Measurements on TiCl2 (P-3m1) find a formation enthalpy of -513.8 kJ/mol (298 K). Calculations on TiCl2 (P42/mnm, no. 136) with r²SCAN+U+rVV10 yield a formation energy per atom of -1.9 eV per atom. Calculations on LiCu2PS4 (I-42m, no. 121) with HSE06 yield a net magnetization of 0.0 μB per atom. With r²SCAN+rVV10, we obtain for LiPt2AlO6 (C2/m, no. 12) a calculated band-gap energy of 2.6 eV. With r²SCAN+D4, we obtain for WTeS (P63mc, no. 186) a net magnetization of 0.0 μB per atom.